Calculated properties

[r2SCAN meta-GGA] Cu4Zn5 [No. 139]: volume = 12.7 Å3/atom
[PET-OMat-S+D3(BJ) (machine-learned potential)] Al2SbP [No. 122], at 0.5 GPa: volume = 25.3 Å3/atom
[HSE06 hybrid DFT] LuNb2Al4 [I4/mmm], +3% biaxial strain in the (001) plane: volume = 19.0 Å3/atom
[r2SCAN meta-GGA] TaNbNi4 [No. 164]: volume = 12.6 Å3/atom